DFT results

crystal & case & functional & nearest-neighbour Ta–Ga distance, charge state +2 [Å] & nearest-neighbour Ta–Ga distance, charge state +1 [Å] & nearest-neighbour Ta–Ga distance, charge state 0 [Å] & nearest-neighbour Ta–Ga distance, charge state -1 [Å] \\
\hline
GaP & Ta$_\text{i}$ & DD-RSH-CAM & 2.61 & 2.51 & 2.51 & 2.51 \\